First-principles data

Crystal	Symmetry	Functional	Remark	Result
TiBa2OF6	Cc, monoclinic	r2SCAN+U+rVV10	or more	electron mass in the heaviest direction 50 mₑ; hole mass in the heaviest direction 50 mₑ
Sc2YN3	Immm, orthorhombic	r²SCAN	-	net magnetic moment 0.00 μB/atom
Pt2AsSe	P-6m2	r2SCAN+rVV10	-	volume 18.1 Å³/atom
MoVHf(100) surface	Imma, orthorhombic	r²SCAN	-	surface energy 2.71 J/m2
Zr2NaAsTe2	R-3m, rhombohedral	r²SCAN	-	density 5.87 g/cm³; energy above competing phases -44 meV/atom; cohesive energy 4.55 eV/atom; states at Fermi level 0.31 per eV per atom
Mg3CdS4	P-43m	HSE06	-	lattice thermal conductivity along a at 300 K by the Boltzmann equation in HSE06 13.22 W/(m K); lattice thermal conductivity along b at 300 K by the Boltzmann equation in HSE06 13.22 W/(m K); lattice thermal conductivity along c at 300 K by the Boltzmann equation in HSE06 13.22 W/(m K); free path beyond which half of the heat is carried at 300 K by the Boltzmann equation in HSE06 95.9 nm; mean lattice thermal conductivity with one isotope of each element at 300 K by the Boltzmann equation in HSE06 13.70 W/(m K); share of the heat-carrying phonons' scattering that is by four-phonon collisions at 300 K by the Boltzmann equation in HSE06 11.0 %
MgZn2P2	P-3m1	strained cells' stresses (r2SCAN)	-	longitudinal modulus, as AMSET was given it 138 GPa
Mg2Ni3Sn2	R3m	r2SCAN+rVV10	-	density 6.94 g/cm³; energy above competing phases -26 meV/atom; cohesive energy 3.90 eV/atom; states at Fermi level 0.49 per eV per atom
Zn2MgSe3	Cc, monoclinic	r²SCAN	-	electronic permittivity by r2SCAN 5.57
Al4MnZnSe8	P-4, tetragonal	Boltzmann equation in r2SCAN+rVV10	without scattering by spins	ratio of the best direction's lattice thermal conductivity to the worst's at 300 K by the Boltzmann equation in r2SCAN 1.15; lattice thermal conductivity in its worst direction at 300 K by the Boltzmann equation in r2SCAN 6.48 W/(m K); mean lattice thermal conductivity in r2SCAN with dispersion forces at 300 K 6.8 W/(m K)
Pd2SmGe	Pnma, orthorhombic	r²SCAN	-	ratio of the second-greatest to the greatest of the three principal plasma energies 0.94; share of sunlight that a flat surface absorbs 46 %; transmittance of daylight through a film 10 nm thick 24 %; plasmonic quality −ε1/ε2 at 633 nm 0.00; reflectance at 633 nm 55 %; contrast of the reflectance between polarisations at 633 nm 10 points
rynersonite (calcium metatantalate)	-	Boltzmann equation in r2SCAN	-	share of the lattice thermal conductivity that is tunnelling between modes at 300 K by the Boltzmann equation in r2SCAN 8.68 %; ratio of the best direction's lattice thermal conductivity to the worst's at 300 K by the Boltzmann equation in r2SCAN 2.66; lattice thermal conductivity in its worst direction at 300 K by the Boltzmann equation in r2SCAN 3.69 W/(m K); mean width of the phonons, as a share of their frequency, at 300 K by the Boltzmann equation in r2SCAN 2.01 %; mean lattice thermal conductivity at 300 K by the Boltzmann equation in r2SCAN 5.93 W/(m K); mean lattice thermal conductivity in r2SCAN at 300 K in grains of 20 nm 3 W/(m K)
Pr2GeAs	Cmcm, orthorhombic	r²SCAN	-	density 6.51 g/cm³; energy above competing phases 10 meV/atom; states at Fermi level 0.37 per eV per atom
ThGe2	Cmcm	r²SCAN	-	width of the hyperbolic range of photon energy 0.00 eV; chroma C* 1; lightness L* 77; redness a* 0.00; yellowness b* 1; least plasma energy over polarisations 2.00 eV
OsScHo	Pnma, orthorhombic	r²SCAN	-	shear modulus 38 GPa; Young's modulus 102 GPa
CuV6O15	P1	r2SCAN+U	-	bulk modulus 89 GPa